Computed values

Within r2SCAN meta-GGA, Sc<sub>4</sub>Pd<sub>5</sub>Pt intermetallic (space group C2/m) is found to have a field gradient Vzz (Pt) of -26.6 ×10²¹ V/m² and a field gradient's asymmetry (Pt) of 0.89.
the gallium molybdenum telluride GaMo<sub>3</sub>Te<sub>3</sub> (space group P6<sub>3</sub>/m) was studied in r²SCAN+rVV10, where its field gradient Vzz (Ga) equals -0.78 ×10²¹ V/m², its quadrupole coupling size (Ga) equals 3.23 MHz and its highest NQR line (Ga) equals 1.61 MHz.
Sc<sub>2</sub>Ir<sub>2</sub>Ga<sub>3</sub> intermetallic (space group C2/m) was studied in r2SCAN meta-GGA, where its field gradient Vzz (Ir) equals 14.9 ×10²¹ V/m² and its field gradient's asymmetry (Ir) equals 0.82.
the platinum gold indium telluride PtAuInTe<sub>3</sub> (space group Cmcm) was studied in r²SCAN+rVV10, where its field gradient Vzz (Pt) equals 9.69 ×10²¹ V/m², its field gradient's asymmetry (Pt) equals 0.88, its field gradient Vzz (Au) equals -14.8 ×10²¹ V/m², its field gradient's asymmetry (Au) equals 0.12, its quadrupole coupling size (Au) equals 196 MHz and its highest NQR line (Au) equals 98.4 MHz.
the titanium niobium gold nitride Ti<sub>2</sub>NbAuN (space group P4/mmm) was studied in r2SCAN meta-GGA, where its field gradient Vzz (Au) equals 7.63 ×10²¹ V/m², its field gradient's asymmetry (Au) equals 0.00, its quadrupole coupling size (Au) equals 101 MHz and its highest NQR line (Au) equals 50.4 MHz.
Within r2SCAN meta-GGA, HfZr2Au (space group P4/mmm) is found to have a field gradient Vzz (Au) of -17.8 ×10²¹ V/m², a field gradient's asymmetry (Au) of 0.00, a quadrupole coupling size (Au) of 235 MHz and a highest NQR line (Au) of 118 MHz.
AuSi (space group Cmcm) was studied in r2SCAN meta-GGA, where its field gradient Vzz (Au) equals 51.0 ×10²¹ V/m², its field gradient's asymmetry (Au) equals 0.32, its quadrupole coupling size (Au) equals 675 MHz and its highest NQR line (Au) equals 343 MHz.
Y<sub>2</sub>RhAu intermetallic (space group P4/mmm) was studied in r2SCAN meta-GGA, where its field gradient Vzz (Au) equals -0.62 ×10²¹ V/m² and its field gradient's asymmetry (Au) equals 0.00.